Ti4TaRu3Al2 in P4mm, (110) surface, 4.3 Å film by HSE → DOS within ~0.2 eV of EF 0.542 states/eV per atom
titanium rhodium boride (Ti2Rh6B) in Fm-3m by r2SCAN+rVV10 → DOS within ~0.2 eV of EF 0.552 states/eV per atom
Ca2Sn2AsP, (110) film, about 12 Å thick, with Sr for the outermost Ca by HSE → DOS within ~0.2 eV of EF 0.225 states/eV per atom
BaRh2In5 in Immm by r²SCAN → DOS within ~0.2 eV of EF 0.487 states/eV per atom